Simulation summary

r2SCAN on HSE06 geometries gives the fluorine-hydrogen pair (F(O)–Hᵢ) in quartz-type GeO₂ (charge +1, spin 1/2, about C1 symmetry, nucleus: H with 1 O at 0.99 Å, part of the defect, 2.47 Å from the atom with the most spin) (remark: this charge is never the stable one) a ¹H Fermi contact coupling of 9.89 MHz, a T(¹H) (A∥ = A_iso + 2T) of 4.33 MHz and a N↑ − N↓ in the atom's Voronoi cell of 0.010 electrons.

PBEsol on HSE06 geometries gives the carbon-hydrogen pair (C(B)–Hᵢ) in c-BN (charge -1, spin 1/2, about Cs symmetry, nucleus: H with 1 C at 1.03 Å, part of the defect, 1.03 Å from the atom with the most spin) (remark: this charge is never the stable one) a ¹H Fermi contact coupling of 10.0 MHz, a T(¹H) (A∥ = A_iso + 2T) of 16.2 MHz and a N↑ − N↓ in the atom's Voronoi cell of 0.017 electrons.